compound & symmetry & case & method & remark & result \\
\hline
Ag$_{2}$CuSn & P2$_{1}$/m, no. 11 & (010)-oriented surface, thickness t = 6.8 Å & PBEsol & - & workfunction 4.51 eV \\
CCr$_{2}$NNb$_{2}$ & P4mm, no. 99 & (110)-oriented surface, thickness t = 6.4 Å & LDA & doubtful & mean NN distance 1.999 Å; film thickness t from the outermost nuclear positions 4.648 Å; shortest interatomic distance 1.920 Å \\